Calculated properties

BaMn2O3 [Immm] by spin-polarised G0W0@HSE06 → height of the lowest empty d state above the conduction band bottom from one-shot GW on top of HSE06 1.64 eV
ZnMn2OF4 [Imm2], start: HSE06 by spin-polarised G0W0@HSE06 → height of the lowest empty d state above the conduction band bottom from one-shot GW on top of HSE06 3.01 eV
NiMnS2 [R3m], start: HSE06 by spin-polarised G0W0@HSE06 → height of the lowest empty d state above the conduction band bottom from one-shot GW on top of HSE06 0.19 eV
tetragonal MnLiRbO₂ [I-4m2, No. 119], start: HSE06 by spin-polarised G0W0@HSE06 → height of the lowest empty d state above the conduction band bottom from one-shot GW on top of HSE06 1.96 eV
CrO(OH) [Pmn21] by spin-polarised G0W0@HSE06 → height of the lowest empty d state above the conduction band bottom from one-shot GW on top of HSE06 0.00 eV
rhombohedral VScFe₂O₆ [R3, No. 146], start: HSE06 by spin-polarised G0W0@HSE06 → height of the lowest empty d state above the conduction band bottom from one-shot GW on top of HSE06 0.00 eV
rhombohedral CrFeO₃ [R-3, No. 148] by spin-polarised G0W0@HSE06 → height of the lowest empty d state above the conduction band bottom from one-shot GW on top of HSE06 0.00 eV
rhombohedral Cr₃CuO₆ [R3, No. 146], start: HSE06 by spin-polarised G0W0@HSE06 → height of the lowest empty d state above the conduction band bottom from one-shot GW on top of HSE06 0.00 eV
ilmenite-type MnNiO₃ [R-3, No. 148], start: HSE06 by spin-polarised G0W0@HSE06 → height of the lowest empty d state above the conduction band bottom from one-shot GW on top of HSE06 0.00 eV
trigonal MnF₂ (manganous fluoride) [P-3m1, No. 164], start: HSE06 by spin-polarised G0W0@HSE06 → height of the lowest empty d state above the conduction band bottom from one-shot GW on top of HSE06 2.77 eV
tetragonal CoF₂ (cobaltous fluoride) [I-42d, No. 122], start: HSE06 by spin-polarised G0W0@HSE06 → height of the lowest empty d state above the conduction band bottom from one-shot GW on top of HSE06 2.24 eV
rhombohedral CrMgF₆ [R-3, No. 148] by spin-polarised G0W0@HSE06 → height of the lowest empty d state above the conduction band bottom from one-shot GW on top of HSE06 0.00 eV
NiIBr [P63mc] by spin-polarised G0W0@HSE06 → height of the lowest empty d state above the conduction band bottom from one-shot GW on top of HSE06 0.00 eV
InCrO3 [R3c], start: HSE06 by spin-polarised G0W0@HSE06 → height of the lowest empty d state above the conduction band bottom from one-shot GW on top of HSE06 0.94 eV
trigonal Ni₂ZnO₃ [P-3m1, No. 164], start: HSE06 by spin-polarised G0W0@HSE06 → height of the lowest empty d state above the conduction band bottom from one-shot GW on top of HSE06 1.26 eV
triclinic Fe₂NaF₆ [P1, No. 1], start: HSE06 by spin-polarised G0W0@HSE06 → height of the lowest empty d state above the conduction band bottom from one-shot GW on top of HSE06 0.00 eV